DFT results

[DFT-r2SCAN] La3Cu2Li4 (C2/m): mean distance between the lithium site and the 3 closest atoms = 2.855 Å